amorphous Al2O3 with 7.2 OH per nm², inhibitor layer of dichlorodimethylsilane (bound by SiMe2Cl2 + H* → SiC2H6Cl* + HCl), 1.11 nm² cell by r2SCAN+rVV10 (remark: this method missed its lab check on layers' densities and losses; one patch of a glass that a learned potential made; the slab has a lower form) -> reaction energy per added molecule from 0 to 0.9 per nm² -0.74 eV, reaction energy per added molecule from 0.9 to 1.8 per nm² -0.75 eV, reaction energy per added molecule from 1.8 to 2.7 per nm² -0.41 eV, reaction energy per added molecule from 2.7 to 3.6 per nm² 0.12 eV, reaction energy per added molecule from 3.6 to 4.5 per nm² 2.40 eV
methylated amorphous SiO2 (a model of SiOCH), with 2.8 Si-CH3 and 1.4 OH per nm², inhibitor layer of butylamine (bound by BuNH2 + OH* → C4H10N* + H2O), 1.45 nm² cell by HSE06-D3(BJ)//r2SCAN+rVV10 (remark: r2SCAN+rVV10 missed its lab check on layers' densities and losses; another form might fill its gaps; one patch of a glass that a learned potential made; the slab may have a lower form; this layer may not form) -> reaction energy per added molecule from 0 to 0.7 per nm² -0.03 eV, reaction energy per added molecule from 0.7 to 1.4 per nm² 1.15 eV
amorphous Si3N4 surface with 4.3 NH2 nm⁻² and 4.3 NH nm⁻², inhibitor layer of CF3C2H4SH (bound by CF3C2H4SH + NH2* → C3H4SF3* + NH3), 1.16 nm² surface unit cell by optB88-vdW//r2SCAN+rVV10 (remark: r2SCAN+rVV10 missed its lab check on layers' densities and losses; one patch of a glass that a learned potential made; the slab has a lower form; this layer may not form) -> reaction energy per added molecule from 0 to 0.9 per nm² -0.51 eV, reaction energy per added molecule from 0.9 to 1.7 per nm² -0.47 eV, reaction energy per added molecule from 1.7 to 2.6 per nm² -0.50 eV, reaction energy per added molecule from 2.6 to 3.4 per nm² -0.13 eV, reaction energy per added molecule from 3.4 to 4.3 per nm² 0.35 eV
bare TiN(100), inhibitor layer of methanethiol (bound by MeSH → CH3S* + ½ H2), 1.78 nm² cell by optB88-vdW//r2SCAN+rVV10 (remark: r2SCAN+rVV10 missed its lab check on layers' densities and losses; its electronic state is in doubt) -> reaction energy per added molecule from 3.9 to 5 per nm² -1.19 eV, reaction energy per added molecule from 5 to 5.6 per nm² -1.10 eV, reaction energy per added molecule from 5.6 to 6.2 per nm² -0.48 eV, reaction energy per added molecule from 6.2 to 6.7 per nm² -0.24 eV
bare Ru(0001) substrate, ordered monolayer of the phosphonic acid C4H11O3P (R-PO(OH)2 → RPO3* + H2, R = butyl) by optB88-vdW on rev-vdW-DF2 geometries (remark: not checked against measurements; a small difference, which magnifies errors) -> reaction energy ΔE_r per molecule inserted into the monolayer (from 3.17 to 3.97 molecules/nm², negative if downhill) -2.6 eV, reaction energy ΔE_r per molecule inserted into the monolayer (from 3.97 to 4.54 molecules/nm², negative if downhill) -2.3 eV
bare Cu(111) substrate, ordered monolayer of the thiol C12H10S (R-SH → RS* + ½ H2, R = biphenyl-4-yl) by r2SCAN+rVV10 on rev-vdW-DF2 geometries (remark: not checked against measurements; without the metal adatoms that real thiolates bind; a small difference, which magnifies errors) -> reaction energy ΔE_r per molecule inserted into the monolayer (from 3.64 to 4.55 molecules/nm², negative if downhill) -1.6 eV, reaction energy ΔE_r per molecule inserted into the monolayer (from 4.55 to 5.21 molecules/nm², negative if downhill) 1.0 eV
amorphous HfO2 with 6.7 OH per nm², inhibitor layer of methoxytrimethylsilane (bound by SiMe3(OMe) + H* → SiC3H9* + CH4O), 1.19 nm² cell by HSE06-D3(BJ)//r2SCAN+rVV10 (remark: r2SCAN+rVV10 missed its lab check on layers' densities and losses; one patch of a glass that a learned potential made) -> reaction energy per added molecule from 0 to 0.8 per nm² -0.57 eV, reaction energy per added molecule from 0.8 to 1.7 per nm² -0.70 eV, reaction energy per added molecule from 1.7 to 2.5 per nm² -0.36 eV, reaction energy per added molecule from 2.5 to 3.3 per nm² -0.07 eV
bare Mo(110), inhibitor layer of imidazole (bound by imidazole → C3H3N2* + ½ H2), 1.54 nm² cell by RPBE//r2SCAN+rVV10 (remark: r2SCAN+rVV10 missed its lab check on layers' densities and losses) -> reaction energy per added molecule from 3.9 to 4.6 per nm² 0.51 eV, reaction energy per added molecule from 4.6 to 5.2 per nm² 0.71 eV, reaction energy per added molecule from 5.2 to 5.9 per nm² 1.55 eV, reaction energy per added molecule from 5.9 to 6.5 per nm² 3.16 eV
pristine Cu2O(111), ordered monolayer of the carboxylic acid C5H10O2 (R-COOH → RCOO* + H*, R = butyl, H* on a surface anion) by rev-vdW-DF2 (remark: not checked against measurements; a non-stoichiometric surface may be more stable; a small difference, which magnifies errors; at one density or more, not every molecule is bonded to the surface; at one density or more, protons moved, so the layer isn't quite the equation's product; at one density or more, includes a rearrangement of the surface) -> reaction energy ΔE_r per molecule inserted into the monolayer (from 3.23 to 4.84 molecules/nm², negative if downhill) -1.0 eV
bare W(110), inhibitor layer of trimethoxy(propyl)silane (bound by Si(nPr)(OMe)3 → SiC5H13O2* + CH2O* + ½ H2), 1.48 nm² cell by rev-vdW-DF2//r2SCAN+rVV10 (remark: r2SCAN+rVV10 missed its lab check on layers' densities and losses; its electronic state is in doubt) -> reaction energy per added molecule from 1.3 to 2 per nm² -1.02 eV, reaction energy per added molecule from 2 to 2.7 per nm² 1.18 eV
WO3(001) (monoclinic, clean surface), ordered monolayer of the phosphonic acid C8H19O3P (R-PO(OH)2 → RPO3H* + H*, R = octyl, H* on a surface anion) by BEEF-vdW on rev-vdW-DF2 geometries (remark: not checked against measurements; a small difference, which magnifies errors; at one density or more, protons moved, so the layer isn't quite the equation's product) -> reaction energy ΔE_r per molecule inserted into the monolayer (from 1.84 to 3.69 molecules/nm², negative if downhill) -1.6 eV